{"formula": "K2Na2OsO6", "sg": "C2/m", "xc": "DFT (r2SCAN)", "CBM effective mass [m0]": 1.90}